Calculated properties

[PBEsol] Ir (space group Fm-3m), foreign Mo atom on the (111) crystal face, unreconstructed, with the B step (close-packed, with a triangular microfacet), on the vicinal (332) surface with terraces 12.5 Å wide, one Mo per 8.1 Å of step, with Mo in place of a top-layer Ir atom in the terrace's middle: height above the unrelaxed terrace = -0.07 Å, shortest Mo-Ir distance = 2.63 Å
[r2SCAN+rVV10] N-doped Pca2₁ HfO₂ with N substituting on 3.12% of the anion sublattice and compensating O vacancies on 1.56% of O sites, (111) film at +2% biaxial strain, Hf32O61N2 cell: mean polar displacement of the anions from their fluorite sites = 0.254 Å
[PBEsol ΔSCF on r2SCAN+rVV10 geometries] a-Al₂O₃ (7.2 OH/nm²), W atom (in F5W; bonded to 5 F, and to O of the surface) of the adsorbed product of the step O-H* + WF6 → O-WF5* + HF, coverage 0.90 per nm² (remark: not checked against measurements; one small patch, and a learned potential made the glass; the surface is metastable, as it has a lower form; the product may have lower forms; less sure, as electrons probably drifted into a level that the hole pulls down; less sure for a transition metal in a compound): core-level W 4f7/2 binding-energy shift (relative to W bonded to 6 F in gaseous WF6) = -3.13 eV
[HSE06-D3(BJ)//r2SCAN+rVV10] Si(100)-2×1 with the dangling bond of every dimer atom saturated by one F, etch step (*O)(*Si)(*SiF)SiF + F2(g) → (*O)(*SiF)SiF2 + *SiF (F2 breaking the Si-Si back bond; O inserted in one of its back bonds), 1.18 nm² cell (remark: not checked against measurements): reaction energy (from the separated reactants to the product) = -7.51 eV
[transition-state theory with Eckart tunneling on r2SCAN-D4//ωB97X-D3(BJ)] the gas-phase abstraction HfF4 + SiCl3 → HfF3 + SiCl3F (remark: not checked against measurements; part of the path wasn't followed, so the barrier may be higher; strong spin-orbit coupling is left out): log10 of the rate constant in cm³ molecule⁻¹ s⁻¹ (100 °C, high-pressure limit) = -17.4, log10 of the rate constant in cm³ molecule⁻¹ s⁻¹ (200 °C, high-pressure limit) = -16.8, log10 of the rate constant in cm³ molecule⁻¹ s⁻¹ (300 °C, high-pressure limit) = -16.4, log10 of the rate constant in cm³ molecule⁻¹ s⁻¹ (400 °C, high-pressure limit) = -16.1
[r²SCAN] Ta₂N (space group P-31m), vanadium in an interstitial position (remark: not checked against measurements): solution energy (against bulk V) = 6.51 eV
[HSE06 ΔSCF] Si₂N₂O on (001)-oriented Si, Si atom (bonded to 1 H at 1.48 Å, 2 N at 1.64 to 1.71 Å and 1 O at 1.77 Å; 2.3 Å from the defect's centre; 3.7 Å into the amorphous Si2N2O from the interface) at an N vacancy (charge +1; 2.7 Å into the amorphous Si2N2O from the interface) in a stack (remark: atoms' shifts narrowly missed their lab check; one small model of the interface; atoms move off their sites; the frozen core made Si's shifts 12% too large in test molecules): core-level Si 2p binding-energy shift (relative to the same atom without the defect) = 1.03 eV
[TASK on r2SCAN geometries] Be-substituted SiGe (F-43m, 3.12% Be occupancy on the Si site, 7.3×10²⁰ cm⁻³), ordered alloy, periodic array of neutral dopants, at the undoped r2SCAN lattice, no spin-orbit coupling (remark: not checked against measurements): energy of the conduction valley at L relative to the band edge (undoped host) = 0.541 eV, change on doping in the energy of the conduction valley at L relative to the band edge = 0.012 eV
[r2SCAN molecular dynamics] a-SiO₂ bearing 4.1 Si–CH₃ groups per nm², one impact of a neutral 5 eV H atom, incident along the normal, aimed at a point 0.1 Å from the highest Si atom, on a line that passes 1.28 Å from H 1.7 Å above the top and 1.40 Å from C 0.8 Å above the top, slab at 0 K, depths below the host's highest atom, negative above it (remark: one trajectory, not a mean; a learned potential made the glass): kinetic energy of the projectile (at 0.3 fs) = 5.01 eV, kinetic energy of the projectile (at 2.3 fs) = 5.00 eV, kinetic energy of the projectile (at 4.4 fs) = 4.95 eV, kinetic energy of the projectile (at 6.4 fs) = 4.72 eV, kinetic energy of the projectile (at 8.5 fs) = 4.19 eV, kinetic energy of the projectile (at 10.7 fs) = 3.57 eV
[rev-vdW-DF2] the reaction Rh(C2H4)2(acac)* → Rh(C2H4)2* + acac* on Rh(111) precovered with 10.2 Si per nm², 1.57 nm² cell, acac: acetylacetonate (remark: this method missed its lab check on clean surfaces' barriers; the saddle has no imaginary mode on a rigid slab; the surface itself rearranges; the clean surface's value is doubtful): energy of the transition state less that on the clean surface, both relative to the gas = -1.59 eV
[binary-encounter-Bethe (BEB) theory on G0W0 levels//ωB97X-D3(BJ)] gaseous MgClBr, name: bromochloromagnesium (remark: not checked against measurements): electron-impact ionization rate coefficient (Maxwellian electrons, kT = 2 eV) = 3e-16 m³/s, electron-impact ionization rate coefficient (Maxwellian electrons, kT = 3 eV) = 2.7e-15 m³/s, electron-impact ionization rate coefficient (Maxwellian electrons, kT = 5 eV) = 1.7e-14 m³/s, electron-impact ionization rate coefficient (Maxwellian electrons, kT = 10 eV) = 8.5e-14 m³/s
[r2SCAN+rVV10] wurtzite GaN co-doped with Zn (12.5% of cation sites) and Ge (12.5% of cation sites), stress-free, one quasi-random Ga36Zn6Ge6N48 cell, uniform polarization reversal through the layered hexagonal structure: volume per cation site (at the transition state) = 22.22 Å³, c/a ratio (at the transition state) = 1.422, calculated band gap (at the transition state) = 1.10 eV
[HSE06 on r2SCAN geometries] amorphous ternary oxide containing gallium and zinc in a mole ratio of 5 to 1, O atom (bonded to 2 Ga and 1 Zn at 1.86 to 2.01 Å), defect-free, quenched sample 5 (remark: such values missed their lab check; a learned potential made the glass): quadrupole coupling C_Q of ¹⁷O = 5.71 MHz
[rev-vdW-DF2] pristine (111) facet of Ni, ordered monolayer of the carboxylic acid C12H24O3 (R-COOH → RCOO* + ½ H2, R = 11-hydroxyundecyl), 5.5 molecules per nm², 2 per cell: number of gauche bonds in the tails = 0 per cell, mean number of bonds to the surface = 2 per molecule, mean bond length from the molecule's O to the surface's Ni = 1.95 Å
[r2SCAN+rVV10] bare Ge(100), with buckled dimers (p(2×2)), C atom (bonded to 3 H and Al; one of 2 alike) of intact adsorbed AlMe2(OiPr), coverage 0.78 per nm²: bond length C-H = 1.09 Å, bond length C-Al = 1.96 Å, height above the adsorbate-free surface's top heavy atom = 2.9 Å
[HSE06] monoclinic HfO₂, substitutional W on the Hf site adjacent to substitutional Mg on the Hf site, charge -1, spin 1/2, about C1 symmetry, nucleus: O with 1 W at 1.86 Å, 1 Hf at 2.09 Å and 1 Mg at 2.30 Å, 1.86 Å from the atom with the most spin: isotropic ¹⁷O hyperfine coupling a = 1.17 MHz, axial ¹⁷O hyperfine coupling b (A∥ = a + 2b) = -6.22 MHz, quadrupole coupling eQVzz/h of ¹⁷O = -2.67 MHz, field-gradient asymmetry η = 0.88, net spin on the atom (in its Voronoi cell) = 0.030 electrons, net p spin on the atom (in its PAW sphere) = 0.009 electrons